DFT results

| formula | symmetry | case | theory | result |
|---|---|---|---|---|
| Fe3Pt6Ni2Ag | C2/m | -1.2% biaxial strain in the (010) plane | DFT-PBE | density of states within about 0.4 eV of the Fermi energy 0.903 states/eV per atom; spin polarization near the Fermi level -50.50 %; largest single-site spin moment (m_max) 3.193 μB; energy difference ΔE with respect to the unstrained lattice 4.737 meV atom⁻¹; half-trace of the in-plane stress tensor (compression negative) -4.306 GPa |
| trigonal cobalt aluminum germanide (Co9Al2Ge) | P-3m1 | - | DFT-PBE | density of states within about 0.4 eV of the Fermi energy 1.453 states/eV per atom; spin polarization near the Fermi level -65.62 %; largest single-site spin moment (m_max) 1.250 μB |
| trigonal Sn6Si5C | P3m1 | - | DFT-r2SCAN | density of states within about 0.4 eV of the Fermi energy 0.231 states/eV per atom |
| tetragonal Sn | P4/nmm | uniaxial strain ∥ [001]: +1% | WC | density of states within about 0.4 eV of the Fermi energy 0.514 states/eV per atom |
| orthorhombic Co6GeSi5 | Pmm2 | uniaxial strain ∥ [001]: -2.25% | DFT-PBE | density of states within about 0.4 eV of the Fermi energy 0.688 states/eV per atom; spin polarization near the Fermi level -4.02 %; largest single-site spin moment (m_max) 0.418 μB |
| trigonal intermetallic Co6Pd | P-3m1 | - | WC | density of states within about 0.4 eV of the Fermi energy 0.937 states/eV per atom; spin polarization near the Fermi level -52.65 %; largest single-site spin moment (m_max) 1.724 μB |
| rhombohedral tantalum niobium carbide (Ta6NbC7) | R-3m | - | RPBE | density of states within about 0.4 eV of the Fermi energy 0.309 states/eV per atom |
| rhombohedral SnPt2Sb2Te6 | R3m | (0001) biaxial strain, ε = -3% | rev-vdW-DF2 | density of states within about 0.4 eV of the Fermi energy 0.490 states/eV per atom; energy difference ΔE with respect to the unstrained lattice 7.408 meV atom⁻¹; half-trace of the in-plane stress tensor (compression negative) -1.673 GPa |
| orthorhombic tungsten titanium oxide (WTiO4) | Pmn21 | (001) biaxial strain, ε = +1% | MS2 | density of states within about 0.4 eV of the Fermi energy 0.393 states/eV per atom |
| monoclinic ordered PtGe0.125Si0.875 | Cm | - | optB88-vdW | density of states within about 0.4 eV of the Fermi energy 0.266 states/eV per atom |
| rhombohedral Sc2Ge3Te6 | R3m | - | rVV10 | density of states within about 0.4 eV of the Fermi energy 0.252 states/eV per atom |
| trigonal ordered W0.375Mo0.625N | P3m1 | - | PW91 | density of states within about 0.4 eV of the Fermi energy 0.388 states/eV per atom |
| WTi3Se2Te6 | P3m1 | on the lattice of WMo3Se2Te6 | rev-vdW-DF2 | density of states within about 0.4 eV of the Fermi energy 0.718 states/eV per atom |
| monoclinic tantalum carbide (Ta6C5) | C2/m | - | LAK | density of states within about 0.4 eV of the Fermi energy 0.302 states/eV per atom |
| trigonal MgCu7S6Se2 | P3m1 | - | DFT-PBEsol | density of states within about 0.4 eV of the Fermi energy 0.712 states/eV per atom |
| Be12Ta | I4/mmm | - | DFT-PBE | density of states within about 0.4 eV of the Fermi energy 0.176 states/eV per atom |